Simulation summary

## Cr3SiB4 (space group Pmmm)
r2SCAN results
total magnetic moment per atom: 0.00 μ_B/atom

## FeCo₃Ni₄ (space group P4/mmm, #123)
r2SCAN results
total magnetic moment per atom: 1.40 μ_B/atom